Compound, Symmetry, System, Method, Remark, Result
wurtzite GaN co-doped with Zn (8.33% of cation sites) and Hf (8.33% of cation sites), -, "Ga40Zn4Hf4N48 SQS (one configuration), (0001) film strained biaxially by +2%, homogeneous +P to -P or reverse switching through the layered hexagonal structure", PBEsol, the same calculation in r2SCAN+rVV10 missed its lab check; real films switch at far lower fields, intrinsic coercive field from the path's steepest slope (forward) 28.4 MV/cm; intrinsic coercive field from the path's steepest slope (backward) 28.4 MV/cm
decomposition of surface-bound SiH3CH3 to surface-bound SiH2CH3 and H on Si-terminated PtSi(011) (b < a < c) bearing an F precoverage of 5.1 per nm², -, simulation cell of 1.58 nm² in the surface plane, rev-vdW-DF2, this method missed its lab check on clean surfaces' barriers; it binds differently on the clean surface, "energy of the transition state less that on the clean surface, both relative to the gas -0.08 eV"
"amorphous Al2O3 with OH (rearranged, 1.8 HF adsorbed per nm²)", -, lateral cell area of 1.11 nm², r2SCAN+rVV10, "a rebuilt layer, which a real surface needn't reach; from a provisional projection; one patch of a glass that a learned potential made", mean ICOHP of the intact back bonds to O before the modification (surface Al bonded to 1 F of the added atoms) -5.21 eV; mean ICOHP of the intact back bonds to O after the modification (surface Al bonded to 1 F of the added atoms) -5.20 eV
gas-phase dissociative ionization e⁻ + Zr(OMe)4(SMe2) → Zr(OMe)3(SMe2) + OCH3⁺ (rearranged) + 2 e⁻, -, -, r2SCAN-D4//ωB97X-D3(BJ), not checked against measurements, thermochemical threshold energy at 0 K 12.02 eV
clean p(2×2)-reconstructed Si0.5Ge0.5(100) surface with asymmetric dimers, -, "Cl atom (bonded to Si of the surface) of reacted TiCl4 (split into Cl3Ti (on Ge and Si) and Cl (on Si)), 0.82 nm⁻² coverage", PBEsol ΔSCF on r2SCAN+rVV10 geometries, "its lab check passed, but had no case like this; one random arrangement of the alloy; other products may be lower", "core-level Cl 2p3/2 binding energy (from the vacuum level of the adsorbate-free surface, calibrated to one measured line) 203.59 eV"
InF3(01-12) slab, -, "ligand transfer F* + AlCl(CH3)2 → CH3* + AlFCl(CH3), which hands CH3 to a top In atom (originally bonded to 6 F), lateral cell area of 1.17 nm²", RPBE//r2SCAN+rVV10, r2SCAN+rVV10 missed its lab check on barriers; a more strongly bound state lies off this path, "overall barrier (largest rise from any state to a later one, desorption included) 0.72 eV"
the aqueous cleavage of the Si-Si bond of SiF3-Si(GeH3)3 (a cluster model of SiGe) by water, -, "3 further explicit waters, in pure water, associative path", ωB97M-V/C-PCM//B3LYP-D4, this method missed its lab check; the change with temperature is unreliable, "log10 of the Eyring rate per bond in s⁻¹ (80 °C, in pure water) -2.3; log10 of the Eyring rate per bond in s⁻¹ (160 °C, in pure water) -1.2"
anatase TiO2, -, "cobalt atom occupying a titanium lattice site (Co_Ti), charge +2, spin 3/2, about C1 symmetry, nucleus: Ti with 6 O at 1.86 to 2.32 Å, 3.13 Å from the atom with the most spin", PBEsol on HSE06 geometries, "hardly checked against measurements for such a metal; a lower, rearranged state exists; another electronic state than HSE06's", isotropic ⁴⁷Ti hyperfine coupling a 0.82 MHz; axial ⁴⁷Ti hyperfine coupling b (A∥ = a + 2b) -0.09 MHz
chlorine interstitial in the subsurface region of Mo(100), -, "areal chlorine concentration 1.3 nm⁻², lowest-energy configuration with the atom 2.15–4.3 Å below the surface", rev-vdW-DF2, "this method missed its lab check on pure metals; metastable, as a structure with a displaced host atom lies over 1 eV lower", "absorption energy (Cl taken from gaseous HCl minus ½ H2, negative if exothermic) 6.16 eV; energy relative to Cl on the surface 8.45 eV"
"aminated m-HfO2(001) (3.8 μ-NH2/nm², 3.8 μ-OH/nm²) + 7.6 adsorbed HF/nm²", -, "removal of one surface atom as HfF4(g), lateral cell area of 1.05 nm²", r2SCAN+rVV10, "not checked against measurements; a rebuilt layer, which a real surface needn't reach; an upper bound; the starting surface has a lower form", "removal energy (at the easiest site found, with any ligands taken from the surface) 6.34 eV"
cubic Sc2O3, Ia-3, interstitial Ta, HSE06, a lower state may be missing; an unsure finite-size correction; this method missed its lab check on levels, zero phonon line (electron capture at charge +5) 2.98 eV; relaxation energy (electron capture at charge +5) 1.07 eV; mean phonon energy (electron capture at charge +5) 66 meV; lower bound on the Huang Rhys factor (electron capture at charge +5) 16.1; classical barrier to nonradiative capture (electron capture at charge +5) 0.86 eV; emission peak if radiative (electron capture at charge +5) 1.91 eV
C1 Ta1, Fm-3m, "freestanding NW (wire axis ∥ [110], D = 0.79 nm), 14 atoms/cell, cell formula Ta7C7, 300 K, I ∥ wire axis", RPBE on rescaled r2SCAN geometries, not checked against measurements; functionals differ widely on its moments, ballistic conductance (Fermi level shifted by -0.2 eV) 4.35 G₀; ballistic conductance (Fermi level shifted by -0.1 eV) 3.90 G₀; ballistic conductance (Fermi level shifted by +0.1 eV) 4.64 G₀; ballistic conductance (Fermi level shifted by +0.2 eV) 3.91 G₀
clean Ir(111), -, "ordered monolayer of the phosphonic acid C2H7O3P (R-PO(OH)2 → RPO3H* + ½ H2, R = ethyl), Γ = 3.93 molecules nm⁻², 1/cell", rev-vdW-DF2, not checked against measurements, work function of the uncoated surface 5.78 eV
HCHO* → CH2* + O* on Ru(0001) precovered with 2.9 tmm nm⁻², -, "1.02 nm² cell, tmm: trimethylenemethane", RPBE//rev-vdW-DF2, -, "reverse activation barrier from the separately adsorbed products 1.90 eV; energy of the transition state less that on the clean surface, both relative to the gas 1.07 eV"
amorphous In-Zn oxide (In:Zn = 5:1), -, "In atom (with a share of the trapped electrons; neighbours O at 2.06, 2.08, 2.19 and 2.52 Å; nearest metal In at 2.77 Å; 2.0 Å from the defect) at an O vacancy holding one H (charge -1; as H on metal; the missing O was bonded to 4 In; nearest metals In at 1.9 Å, In at 2.0 Å, In at 2.3 Å, In at 2.9 Å and Zn at 3.7 Å)", LAK ΔSCF on r2SCAN geometries, "not checked against measurements; a learned potential made the glass; it may ionize in a larger cell; metals trap two of the electrons, and in HSE06 such forms are almost never as stable as charge +1; without the cell's charged background, about 0.2 eV higher per unit of positive charge", core-level In 3d binding-energy shift (relative to its element's mean in the defect-free film) -0.77 eV
V_O defect in the interface region of Al2SiO5 on GaN(0001), -, "1.5 Å into the amorphous Al2SiO5 from interface 2, the N face, (000-1), of GaN against Al2SiO5, at a site bonded to 2 Al + 1 Si, Fermi level at the VBM of GaN, against O2 molecules", r2SCAN, one site in one model; the defect moves or rebonds away from this site; its rebonding leaves an atom further out short of a bond; a lower structure may be missing; not checked against measurements, formation energy (charge +2) 0.50 eV
Co, P63/mmc, "step along [-12-10] on the (10-10) surface, unreconstructed, one layer high", PBEsol, the same calculation in r2SCAN+rVV10 missed its lab check, step formation energy per length (extrapolated to an isolated step from terraces 7.9 to 15.8 Å wide) 130.0 meV/Å
V substituted at the Ni position in non-crystalline Ni55W45, -, site average, r2SCAN, a learned potential made the glass, Bader charge of V 0.88 e; Bader volume of V 9.7 Å³; magnetic moment of V 0.3 μB; distance from V to its nearest atom 2.37 Å
Si3Ge (P-4m2) with Zn on 2.08% of the Si sites (7.5×10²⁰ cm⁻³), -, "ordered alloy, periodic array of neutral dopants, site beside 2 Si and 2 Ge, at the undoped r2SCAN lattice, site symmetry mm2, no spin-orbit coupling", TASK on r2SCAN geometries, "the same calculation in HSE06 missed its lab check; another form is close in energy, and other methods may prefer it", optical effective mass along c (undoped host with as many holes in rigid bands) 0.344 m_e; optical effective mass perpendicular to c (undoped host with as many holes in rigid bands) 0.343 m_e
amorphous Ga-Zn oxide (Ga:Zn = 5:1), -, "O atom (bonded to 3 Ga; 2.60 Å from the defect) (the lower in coupling of 2 such) at an O vacancy with one H 2.4 Å away (charge -1; as H on metal; the missing O was bonded to 2 Ga and 1 Zn; the metals nearest to the vacant site are Ga at 1.5 Å, Zn at 1.7 Å, Ga at 2.1 Å, Ga at 2.6 Å and Ga at 2.9 Å)", LAK on r2SCAN geometries, such values missed their lab check; a learned potential made the glass; metals trap two of the electrons, quadrupole coupling C_Q of ¹⁷O 5.76 MHz
N_O point defect close to the interface of amorphous Al2O3 on amorphous InGaZnO4, -, "a-Al2O3 side, 1.4 Å from interface 2, site with 3 Al nearest neighbors", HISS, one site in one model; a metastable level in HSE06; not converged with the cell's size; the same calculation in HSE06 missed its lab check, transition level above valence band of amorphous InGaZnO4 (+2/+1) 1.84 eV
splitting of chemisorbed SiBrCl into adsorbed SiCl and a bromine adatom on Si-terminated Mo5Si3(110), -, -, harmonic transition-state theory on r2SCAN+rVV10//rev-vdW-DF2, the same calculation in rev-vdW-DF2 missed its lab check on barriers, "log10 of the forward rate constant in s⁻¹ (200 °C) 5.9; log10 of the forward rate constant in s⁻¹ (300 °C) 7.1; log10 of the forward rate constant in s⁻¹ (400 °C) 7.9; log10 of the backward rate constant in s⁻¹ (300 °C, per site at unit coverages) 2.7"
F diffusion along the Σ9 (114)[1-10] STGB in fcc Rh, -, -, RPBE, the same calculation in r2SCAN missed its lab check, migration barrier of the pair of substitutional F and a vacancy on Rh sites (along [1-10]) 1.54 eV; migration barrier of the pair of substitutional F and a vacancy on Rh sites (along [22-1]) 1.81 eV; migration barrier of the interstitial F (along [1-10]) 0.56 eV; migration barrier of the interstitial F (along [22-1]) 1.81 eV
reaction Al(N(CH3)2)(iPr-amd)* → Al(N(CH3)2)* + iPr-amd* on Al/Cu-terminated η2-CuAl(001) (axes b < c < a), -, "iPr-amd: N,N'-diisopropylacetamidinate", RPBE//rev-vdW-DF2, "the barrier may be too low, as DFT didn't follow the whole path; DFT didn't follow the whole path", activation barrier from the adsorbed reactant 1.38 eV